DFT results

Cu2O doped to 10^18 cm⁻³ with lithium and grown at 700 °C with the anion chemical potential a fraction 1 of the way from the anion-poor to the anion-rich limit by VASP (PBEsol with hybrid band edges) => acceptor ionisation energy 0.145 eV, μ − μ_sat -0.488 eV
sample of GaN with 10^17.9 Mg and 10^18.5 O dopant atoms per cubic centimeter that was grown at 780 °C (anion share 1, hydrogen pressure 10^0 bar) before annealing at 780 °C by VASP (PBEsol with hybrid band edges) (remark: hydrogen from H2 or its compound with the anion, whichever gives it the lower chemical potential) => acceptor ionisation energy 0.529 eV